Calculated properties

MgPt2In, slab cut parallel to the (100) plane, approximately 8 Å in thickness, {110}-oriented in the parent tetragonal frame, tin in place of the outermost indium | PBEsol | vacuum work function: 4.27 eV